First-principles data

PBE predicts that Pb2ZrTiO6 (R3m) (remark: without LO-TO splitting) has a highest phonon wavenumber at q = 0 (without LO–TO splitting) of 766 cm⁻¹.

MACE-MPA-0 (machine-learned potential) predicts that Li2InGaO4 (C2/m) (remark: without LO-TO splitting) has a highest phonon wavenumber at q = 0 (without LO–TO splitting) of 541 cm⁻¹.